According to RPBE, Mo (space group Im-3m) (in tension along [100], other stresses relaxed) (remark: the same calculation in r2SCAN missed its lab check) has a theoretical tensile strength, taken at the first true-stress peak of 27.4 GPa.

At the DFT-PBEsol level, an ordered alloy with Mn on 1 of 8 Al sites in AlN (space group P63mc) (wurtzite structure, neutral Al7MnN8 cell of symmetry P3m1, in tension along [0001], other stresses relaxed) (remark: not checked against measurements; earlier instabilities weren't tested) shows a theoretical tensile strength, taken at the first true-stress peak of 38.5 GPa, an engineering strain at the peak of the tensile stress–strain curve of 17.5 % and a relative change in ideal tensile strength (ITS) compared with the undoped material of -6.4 %.